We ran r²SCAN on ZnCdGa4O8 (space group C2/m) and found that its minimum first-shell distance around Zn is 2.073 Å and its distance from Zn to its farthest first-shell neighbor is 2.161 Å.

We ran r²SCAN on Mg$_{2}$ZnO$_{3}$ (space group Cc) and found that its minimum first-shell distance around Zn is 1.981 Å and its distance from Zn to its farthest first-shell neighbor is 1.988 Å.